Calculated properties

r2SCAN+rVV10 with HSE06 band edges predicts that a film of TiB<sub>2</sub>(0001) [P6/mmm] on ZnSiAs<sub>2</sub>(110) [I-42d] (remark: this method failed a lab check: a barrier's change between two metals on one substrate) has an electron barrier of 0.82 eV and a hole barrier of 0.87 eV.
r2SCAN+rVV10 with HSE06 band edges predicts that a film of LiPb(01-12) [R-3m] on As<sub>2</sub>Se<sub>3</sub>(010) [P2<sub>1</sub>/c] (remark: this method failed a lab check: a barrier's change between two metals on one substrate) has an electron barrier of 0.83 eV and a hole barrier of 1.13 eV.